PBEsol+D3(BJ) predicts that rhombohedral MgCd$_{3}$Zn$_{3}$S$_{7}$ (#160) has an electron band mass of 0.16 m_e.

BEEF-vdW gives rhombohedral Pb$_{3}$HgSe$_{2}$Te$_{2}$ (#166) an electron band mass of 0.17 m_e.

r²SCAN+SOC gives tetragonal MgCaTe$_{2}$ (#123) an electron band mass of 0.23 m_e.

rSCAN gives monoclinic Na$_{2}$H$_{2}$SSe (#6) an electron band mass of 0.33 m_e.

TASK predicts that CaSnSSe (Pmm2) has an electron band mass of 0.21 m_e.

r²SCAN+D3(BJ)-ATM gives CuZn2AlS4 (I-42m) an electron band mass of 0.22 m_e.

HLE16 gives monoclinic B$_{3}$AlP$_{3}$Sb (#8) an electron band mass of 0.40 m_e.

mBEEF gives tetragonal Cs$_{2}$N$_{3}$Br (#127) (remark: doubtful) an electron band mass of 0.80 m_e.